Calculated properties

We ran HSE06 on C on Ga's site in β-Ga2O3 (space group C2/m) (on the 4i site with 4 O neighbours at a mean 1.85 Å) (remark: this method missed its lab check) and found that its highest stable charge is 1 e and its lowest stable charge is 0.00 e. We ran PBEsol on Sc-doped monoclinic ZrO2 (P21/c) with Sc on 6.25% of cation sites and charge-compensating vacancies on 1.56% of O sites (polar-phase (001) in-plane lattice, ε_∥ = +2%, this phase in its lowest-energy epitaxial orientation, single quasirandom Zr30Sc2O63 supercell) (remark: not checked against measurements) and found that its mean static permittivity (at fixed strain) is 20.1, its static permittivity normal to the film (at fixed strain, with its long axis in the film's plane and its twofold axis in the film's plane) is 22.5, its mean optical permittivity is 5.23, its lowest principal static permittivity (at fixed strain) is 17.3, its middle principal static permittivity (at fixed strain) is 20.5 and its highest principal static permittivity (at fixed strain) is 22.5. We ran HSE06 (partly with r²SCAN force constants) + T-matrix and Boltzmann transport on interstitial O in zinc-blende GaP (space group F-43m) (charge -2, no free-carrier scattering, 1e20 defects/cm³) (remark: the same calculation in r2SCAN missed its lab check on dopants that give free carriers; the defect's scattering is probably a little low) and found that its mean phonon-defect scattering rate from the force-constant change alone (0.5 THz) is 0.021 ns⁻¹, its mean phonon-defect scattering rate from the force-constant change alone (1 THz) is 0.37 ns⁻¹, its mean phonon-defect scattering rate from the force-constant change alone (1.5 THz) is 2.4 ns⁻¹, its mean phonon-defect scattering rate from the force-constant change alone (2 THz) is 14 ns⁻¹ and its mean phonon-defect scattering rate from the force-constant change alone (3 THz) is 90 ns⁻¹. We ran HSE06 on (Sr, Si)-codoped w-GaN with Sr on 8.33% and Si on 8.33% of cation sites (relaxed lattice parameters and positions (zero stress), one Ga40Sr4Si4N48 SQS, no configurational averaging) (remark: not checked against measurements) and found that its longitudinal sound speed along c at open circuit is 7.62 km/s. When vacancy-assisted Pd migration in NiSi (space group No. 62) (Si-substitutional, in a pair with V_Si, axes chosen so that c > a > b, rich limits at Δμ_i = 0 or zero vacancy formation energy, whichever is reached first, without other compounds) is calculated with optB86b-vdW on r²SCAN geometries (remark: the same calculation in r2SCAN missed its lab check; may not be converged with the cell's size; an upper bound; diffusion in real samples may be far faster), the activation energy of diffusion with equilibrium vacancies (Ni-rich) is 2.05 eV and the activation energy of diffusion with equilibrium vacancies (Si-rich) is 3.03 eV. We ran transition-state theory on optB88-vdW//r²SCAN+rVV10 on Mo(CO)6 adsorbed on a full inhibitor layer of acetic acid (bound by AcOH + NH2* → C2H3O2* + NH3; 4.3 per nm²) on NH2/NH-terminated amorphous Si3N4 (4.3 NH2/nm², 4.3 NH/nm²) (1.16 nm² slab cell, gas phase at 10 Pa) (remark: not checked against measurements; one patch of a glass that a learned potential made; the slab has a lower form; with estimated vibrations) and found that its log10 of the equilibrium fractional coverage by the intact molecule, ignoring reactions (250 °C) is -5.9. We ran ωB97M(2)//PBE0-D3(BJ) on the gas-phase reaction SiH2Br2 + H2O → SiH2Br(OH) + HBr (remark: not checked against measurements; the barrier from the reactants' complex may be much higher) and found that its activation enthalpy at 298 K (one step, from separated reactants) is 49.7 kJ/mol. We ran B2GP-PLYP-D3(BJ)//ωB97X-D3(BJ) on the gas-phase dissociative electron attachment e⁻ + PCl2(OiPr) → PCl(OiPr) + Cl⁻ (remark: not checked against measurements) and found that its thermochemical threshold energy at 0 K is -0.01 eV. We ran r²SCAN on Te on O's site in alpha-quartz SiO2 (space group P3221) (net spin 2 μB at charge +2 and 1 μB at charge +1, in a metastable form at charge +2) (remark: the carrier changes its orbital on the way; one vibration describes it poorly; from an extrapolated curve; such barriers missed their lab check, and real ones can be far lower) and found that its Marcus capture barrier (electron capture at charge +2) is 2.01 eV and its Marcus capture barrier (hole capture at charge +1) is 0.11 eV. We ran rev-vdW-DF2 on MoO2F2* + BH2* → MoO2F* + BH2F* on Mo(110) (remark: the saddle is only one stage's, and another may be higher; DFT didn't follow the whole path) and found that its Mo-F distance in the transition state (breaking bond) is 2.03 Å, its F-B distance in the transition state (forming bond) is 1.95 Å, its magnitude of the transition state's imaginary frequency (rigid slab) is 352 cm-1, its net Bader charge on the adsorbate in the transition state is -2.45 e and its zero-point correction to the forward barrier is 0.01 eV. When disorder due to antisite defects in TiAl (space group No. 123) (S_LRO = 0.75, versus 1 for the ordered crystal and 0 for random site occupancy) is calculated with PBEsol, the root-mean-square displacement of the atoms from their lattice sites is 0.06 Å and the largest principal strain against the perfect crystal at equal volume (in any cell, uncertain by up to 2 points) is 1.1 %. When W on Hf's site in monoclinic HfO2 (space group P21/c) (net spin 2 μB at charge 0 and 3 μB at charge -1) is calculated with HSE06 (remark: the host also self-traps holes; from an extrapolated curve; such barriers missed their lab check, and real ones can be far lower), the Marcus capture barrier (hole capture at charge -1) is 2.23 eV.